{"formula": "CaMgTe2", "sg": "P4/mmm, #123", "xc": "vdW-DF3-opt2", "remark": "doubtful: the gap is so narrow that the bands may be crossed or inverted", "calculated energy gap [eV]": 0.07}
{"formula": "BaN2", "sg": "I4/mmm, #139", "xc": "DFT-r2SCAN", "ρλ perpendicular to the c-axis [10⁻¹⁶ Ω m²]": 15.25, "out-of-plane (c-axis) ρλ product [10⁻¹⁶ Ω m²]": 7.294}
{"formula": "trirutile MgBi2O6", "case": "(001) in-plane biaxial strain of +1%", "xc": "DFT-r2SCAN", "out-of-plane strain ε⊥ for the (001) orientation [%]": -0.663}
{"formula": "InGa3Te4I4", "sg": "P1, #1", "xc": "r2SCAN+D3(BJ)", "directionally averaged hole effective mass (harmonic mean) [m_e]": 0.446, "Voigt–Reuss–Hill shear modulus [GPa]": 8.10, "modulus of elasticity (Hill average) [GPa]": 20.39, "maximum zone-centre phonon frequency ω_max of the modelled cell [cm-1]": 251.6, "energy relative to the composition-weighted average of InTeI and GaTeI in their C2/m forms [meV/atom]": 4.478, "polycrystalline Poisson's ratio ν (Hill average)": 0.258}
{"formula": "H2SO4", "sg": "C2/c, #15", "case": "pressurized to 6 GPa", "xc": "PET-OMAD-S+D3(BJ) (machine-learned potential)", "remark": "without LO-TO splitting", "highest Γ-point phonon frequency [cm-1]": 2542}
{"formula": "Nb4AlC2P", "sg": "P-6m2, #187", "xc": "DFT-r2SCAN", "atomic volume [Å³/atom]": 14.2}
{"formula": "Cs2AuAlH6", "sg": "Cm, #8", "case": "in the Cs2AuGaH6 lattice", "xc": "DD-RSH-CAM", "calculated min. direct gap [eV]": 5.811}
{"formula": "BaSr2CaS4", "sg": "P2/m", "xc": "DFT-PBEsol", "transverse sound velocity vt of the polycrystalline aggregate [km s⁻¹]": 2.964, "θD from the mean sound velocity [K]": 326.6}
{"formula": "CsGaPH", "sg": "P3m1, #156", "xc": "PET-MAD-S 1.6 (machine-learned potential)", "remark": "without LO-TO splitting", "highest Γ-point phonon frequency [cm-1]": 1646}
{"formula": "MgZrSiO5", "sg": "Cc, #9", "xc": "MACE-MPA-0 (machine-learned potential)", "remark": "without LO-TO splitting", "highest Γ-point phonon frequency [cm-1]": 938}
{"formula": "Fe2Ga2S5", "sg": "P-3m1, #164", "case": "uniaxial strain ∥ [11-20]: +2.4%, transverse dimensions constant", "xc": "DFT-r2SCAN", "remark": "not the ground state; doubtful: the run may have ended in a false, metastable or unconverged electronic or spin state", "N(E) within ~0.2 eV of EF [states/eV per atom]": 0.408, "electron spin polarization in an energy window around EF [%]": -97.62}
{"formula": "wurtzite CdSe", "sg": "P63mc", "case": "+1.6% biaxial strain in the (11-20) plane", "xc": "DFT-PBEsol", "remark": "without LO-TO splitting", "highest Γ-point phonon frequency [cm-1]": 179}
{"formula": "NaLi3TiS4", "sg": "P-43m, #215", "xc": "TASK", "directionally averaged hole effective mass (harmonic mean) [m_e]": 1.998}
{"formula": "A15 Mo3Ge", "xc": "DFT-HSE06", "N(E) within ~0.4 eV of EF [states/eV per atom]": 0.399}
{"formula": "Sc2HfGa5", "sg": "I4mm, #107", "xc": "optB88-vdW", "calculated energy gap [eV]": 0.00}
{"formula": "Hf3SnSe5Te3", "sg": "P3m1", "xc": "rVV10", "formation energy [eV atom⁻¹]": -0.85}